| formula | system | method | remark | min. Mo-Mo bond distance [angstrom] | Mo-Mo bond length (max) [angstrom] | surface–adsorbate Mo–Cl bond length [angstrom] |
|---|---|---|---|---|---|---|
| clean Mo(110) surface | surface Mo atom (bonded to 10 Mo, and to Cl of the adsorbate; level with the adsorbate-free surface's top heavy atom; one of 2 alike) beside reacted MoO2Cl2 (split into ClMo (on Mo), 2 × O (on Mo) and Cl (on Mo)), coverage 0.89 per nm² | r2SCAN+rVV10 | other products may be lower | 2.60 | 3.19 | 2.57 |